orthorhombic Hf<sub>2</sub>Ti<sub>3</sub>C<sub>2</sub>N<sub>3</sub> (space group Imm2, #44) | DFT (LDA) | density of states within about 0.2 eV of the Fermi level 0.346 states/eV per atom
monoclinic ZnCd<sub>3</sub>SSe<sub>3</sub> (space group Pm, #6) | DFT (PBE) | calculated smallest direct gap 0.644 eV
trigonal Ga<sub>3</sub>InB<sub>2</sub>Sb<sub>6</sub> (space group P3m1, #156) | DFT (PBE) (remark: doubtful: it includes the strain energy of another functional's geometry) | formation energy 0.23 eV per atom
rhombohedral ZrHfSnBaO<sub>6</sub> (space group R3m, #160) | MACE-MPA-0 (machine-learned potential) | lowest optical phonon at the zone centre (negative if imaginary) 49.96 cm⁻¹